Task: estimate the r²SCAN+rVV10 result for a single Ag adatom on the diamond(111)–H surface at full termination, one H per top C site.
Answer: distance to the nearest H atom (at its lowest site) 2.33 Å, height above the clean surface's outermost atom (at its lowest site) 1.91 Å, Bader charge (at its lowest site) -0.03 e and magnitude of its Hirshfeld spin moment (at its lowest site) 0.79 μB

Q: What does r²SCAN+rVV10 give for a single Sn adatom on 4H-SiC(0001), with one H on each top Si atom?
A: The distance to the nearest H atom (at the easiest hop's saddle) is 2.56 Å, the height above the clean surface's outermost atom (at the easiest hop's saddle) is 2.09 Å, the Bader charge (at the easiest hop's saddle) is 0.06 e and the magnitude of its Hirshfeld spin moment (at the easiest hop's saddle) is 1.69 μB.

Q: What does r²SCAN+rVV10 give for an isolated In adatom on H-terminated Si(100)-(2×1) (one H per dimer atom) (remark: may depend on the cell and k-mesh)?
A: The distance to the nearest H atom (at its lowest site) is 2.88 Å, the height above the clean surface's outermost atom (at its lowest site) is -0.31 Å, the Bader charge (at its lowest site) is 0.59 e and the magnitude of its Hirshfeld spin moment (at its lowest site) is 0.00 μB.